First-principles data

According to transition-state theory on r2SCAN+rVV10, the reaction Ti(NMe2)4 → C8H23N4Ti* + H* (by C-H scission; Ti(NMe2)4 = tetrakis(dimethylamido)titanium) on bare W(110) (1.13 nm² cell, gas at 10 Pa) (remark: this method missed its lab check on sticking probabilities) has an activation energy for reaction out of the adsorbed state from the Arrhenius equation at 250 °C of 0.26 eV, a lg(A/s⁻¹) for the forward reaction of the adsorbed reactant, T = 250 °C of 13.1, a log10 k_fwd (k_fwd in s⁻¹, adsorbed reactant) at 250 °C of 10.6, a log10 of the reverse rate constant in s⁻¹ at 250 °C of -0.5 and a log10 of the fraction of impinging molecules that react at 250 °C of 0.0.
According to transition-state theory on rev-vdW-DF2//r2SCAN+rVV10, the reaction N-H* + BuCHCH2 → N-(BuCHCH2·H)* (BuCHCH2 = 1-hexene) on a-Si3N4 surface bearing 4.3 NH2 groups and 4.3 NH groups per nm² (in-plane cell area 1.16 nm², pressure of the gas 10 Pa) (remark: this method missed its lab check on sticking probabilities; its edge-sharing tetrahedra may be unusually reactive; one patch of a glass that a learned potential made; the slab has a lower form) has an activation energy for reaction out of the adsorbed state from the Arrhenius equation at 250 °C of 1.87 eV, a log10 k_fwd (k_fwd in s⁻¹, adsorbed reactant) at 250 °C of -7.6, a log10 of the reverse rate constant in s⁻¹ at 250 °C of -8.2 and a log10 of the fraction of impinging molecules that react at 250 °C of -19.5.
According to transition-state theory on r2SCAN+rVV10, the reaction [C2H3O2]* + Ru(tmm)(CO)3 → [C2H3O2]Ru(tmm)(CO)2* + CO (Ru(tmm)(CO)3 = tricarbonyl(trimethylenemethane)ruthenium) at a full inhibitor layer of acetic acid (bound by AcOH + OH* → C2H3O2* + H2O; 5.6 per nm²) on Cu2O(100) with a bridging OH density of 5.6 nm⁻², as a model of the native oxide on Cu (in-plane cell area 1.43 nm², pressure of the gas 10 Pa) (remark: not checked against measurements; an unconfirmed saddle; with estimated vibrations) has an activation energy for reaction out of the adsorbed state from the Arrhenius equation at 250 °C of 1.95 eV, a lg(A/s⁻¹) for the forward reaction of the adsorbed reactant, T = 250 °C of 12.4, a log10 k_fwd (k_fwd in s⁻¹, adsorbed reactant) at 250 °C of -6.5, a log10 of the reverse rate constant in s⁻¹ at 250 °C of 7.0 and a log10 of the fraction of impinging molecules that react at 250 °C of -20.6.
According to transition-state theory on rev-vdW-DF2//r2SCAN+rVV10, the reaction Mo(NtBu)2(NMe2)2 → Mo(NtBu)2(NMe2)* + NMe2* (Mo(NtBu)2(NMe2)2 = bis(tert-butylimido)bis(dimethylamido)molybdenum) at a full inhibitor layer of 3-hexyne (bound by hexyne → C6H9* + ½ H2; 3.3 per nm²), less one molecule per cell, on pristine Mo(110) (in-plane cell area 1.54 nm², pressure of the gas 10 Pa) (remark: not checked against measurements; from a constrained structure, not a true saddle; with estimated vibrations) has an activation energy for reaction out of the adsorbed state from the Arrhenius equation at 250 °C of 2.87 eV, a log10 k_fwd (k_fwd in s⁻¹, adsorbed reactant) at 250 °C of -19.1 and a log10 of the fraction of impinging molecules that react at 250 °C of -32.4.